## β-diantimony tetroxide [C2/c], no spin
r2SCAN+rVV10 results
density: 6.72 g/cm^3
cohesive energy (E_coh): 4.40 eV per atom
experiment: SbO2 (cervantite, Pna21): density 6.5 g/cm³; SbO2 (phase not stated): cohesive energy 4.1853 eV per atom (0 K)

## NiBTe3 [P-3]
r2SCAN+rVV10 results
density: 6.69 g/cm^3
energy relative to competing phases: 114 meV atom⁻¹
cohesive energy (E_coh): 3.78 eV per atom
N(EF): 0.37 per eV per atom

## ZnWN2 [R3m], (11-20) surface
r2SCAN results
work function: 4.19 eV

## WMn2CoO6 [R3]
r2SCAN+U results
modulus of elasticity in shear: 52 GPa
modulus of elasticity in tension: 140 GPa

## RuCrBa2O6 [R-3m]
r2SCAN results
volume per atom: 13.2 Å³/atom

## Pd8NiSr3 [R3m], (01-12) face
PBEsol results
surface energy per unit area: 1.33 J m⁻²

## beryllium diphosphide (BeP2) [Pna21]
r2SCAN+rVV10 results
volume per atom: 16.3 Å³/atom

## BiTl2K2 [C2/c]
r2SCAN+rVV10 results
volume per atom: 36.5 Å³/atom

## LaAsSe [C2/m]
r2SCAN+rVV10 results
density: 6.30 g/cm^3
cohesive energy (E_coh): 5.14 eV per atom

## MgFe3Al2 [P-3m1]
r2SCAN results
ΔHf: -0.03 eV per atom

## Ru2O5 [C2/c]
r2SCAN+U results
theoretical band gap: 0.65 eV

## BiAs [C2/m], start: HSE06
G0W0@HSE06 with spin-orbit coupling results
G₀W₀ margin of the topological class: 0.68 eV
E_inv (G0W0, negative for inverted bands): -0.80 eV
lasting inversion energy E_inv at the G_0W_0 level: -0.68 eV